First-principles data

crystal  case  functional  remark  binding energy of the occupied level numbered 2 from the HOMO, degenerate sets counted once [eV]  binding energy of the occupied level numbered 3 from the HOMO, degenerate sets counted once [eV]  binding energy of the occupied level numbered 4 from the HOMO, degenerate sets counted once [eV]  binding energy of the occupied level numbered 5 from the HOMO, degenerate sets counted once [eV]  binding energy of the occupied level numbered 6 from the HOMO, degenerate sets counted once [eV]  binding energy of the occupied level numbered 7 from the HOMO, degenerate sets counted once [eV]
gaseous AlPhCl2  name: dichloro(phenyl)aluminium  G0W0@ωB97X-D3(BJ)//ωB97X-D3(BJ)  not checked against measurements  10.9  11.9  12.1  12.5  12.5  12.6
gaseous GaClBr2  name: dibromochlorogallium  G0W0@ωB97X-D3(BJ)//ωB97X-D3(BJ)  not checked against measurements  11.5  11.7  11.9  12.7  13.2  13.4
gaseous Te(tBu)2  name: bis(tert-butyl)tellurium  G0W0@ωB97X-D3(BJ)//ωB97X-D3(BJ)  not checked against measurements  9.2  9.8  11.9  12.2  13.2  13.6
gaseous SnCl(NH2)  name: amidochlorotin  G0W0@ωB97X-D3(BJ)//ωB97X-D3(BJ)  not checked against measurements  10.0  11.3  12.7  16.3  24.0  26.2
gaseous Sn(O)Me2  name: dimethyloxotin  G0W0@ωB97X-D3(BJ)//ωB97X-D3(BJ)  not checked against measurements  9.3  10.4  11.4  15.0  15.1  23.0
gaseous Sb(tBu)Cl2  name: (tert-butyl)dichloroantimony  G0W0@ωB97X-D3(BJ)//ωB97X-D3(BJ)  not checked against measurements  11.1  11.3  11.5  12.0  12.3  12.4
gaseous InMe2(CH2SiMe3)  name: dimethyl(trimethylsilylmethyl)indium  G0W0@ωB97X-D3(BJ)//ωB97X-D3(BJ)  not checked against measurements  9.2  10.7  11.1  12.7  13.5  13.7
gaseous Sb(OH)3  name: trihydroxoantimony  G0W0@ωB97X-D3(BJ)//ωB97X-D3(BJ)  not checked against measurements  11.5  11.9  12.3  13.0  13.5  14.4
gaseous SnCl3(NHMe)  name: trichloro(methylamido)tin  G0W0@ωB97X-D3(BJ)//ωB97X-D3(BJ)  not checked against measurements  12.1  12.2  12.4  13.4  13.8  15.0
gaseous InMe2(GeH3)  name: (germyl)dimethylindium  G0W0@ωB97X-D3(BJ)//ωB97X-D3(BJ)  not checked against measurements  9.5  11.8  13.0  13.8  17.8  21.6
gaseous AlMe2(NEtMe)  name: (ethylmethylamido)dimethylaluminium  G0W0@ωB97X-D3(BJ)//ωB97X-D3(BJ)  not checked against measurements  10.1  10.9  12.2  12.7  13.0  13.5